Calculated properties

With rev-vdW-DF2, we obtain for Bi2O3 (Fd-3m) an E_form of -1.31 eV/atom. When Bi2O3 (P21/c) is measured, the formation enthalpy is -573.9 kJ/mol.
With PBE+U, we obtain for CuFeLa4O8 (Cmmm) an E_form of -2.99 eV/atom.